calcite-type scandium orthoborate
functional: r²SCAN
ratio of bulk modulus to shear modulus: 2.05
longitudinal wave velocity: 9.20 km/s
S-wave velocity VS: 5.00 km/s
average elastic wave velocity vm: 5.58 km/s
characteristic Debye temperature Θ: 770 K
minimum lattice thermal conductivity: 2.3 W/(m K)